DFT results

## Tl3OI [P63/mmc]
HSE results
calculated least direct gap: 1.83 eV